| compound | symmetry | case | method | remark | result |
|---|---|---|---|---|---|
| monoclinic HfO2 | P21/c | La on Hf's site next to interstitial H, charge 0 | r²SCAN | such values missed their lab check | initial-state chemical shift of the oxygen 1s binding energy for one atom 5.2 Å from the centre of the defect, referenced to the perfect lattice -0.21 eV |
| monoclinic ZrO2 | - | complex of C replacing O and La replacing Zr, charge +3, on the O site with 3 Zr at 2.05 to 2.16 Å | r²SCAN | such values missed their lab check | O 1s binding energy shift from the defect-free crystal in the initial-state approximation, for one atom 3.3 Å from the defect centre (lower value of 2 site types at this distance) 0.31 eV; initial-state O 1s core-level binding energy shift relative to the pristine crystal for an atom 3.3 Å from the defect center (higher value of 2 inequivalent site types at that distance) 0.62 eV; initial-state chemical shift of the oxygen 1s binding energy for one atom 3.5 Å from the centre of the defect, referenced to the perfect lattice 0.48 eV; initial-state chemical shift of the oxygen 1s binding energy for one atom 3.6 Å from the centre of the defect, referenced to the perfect lattice 0.41 eV; initial-state chemical shift of the oxygen 1s binding energy for one atom 3.7 Å from the centre of the defect, referenced to the perfect lattice 0.32 eV; initial-state chemical shift of the oxygen 1s binding energy for one atom 4.3 Å from the centre of the defect, referenced to the perfect lattice 0.64 eV |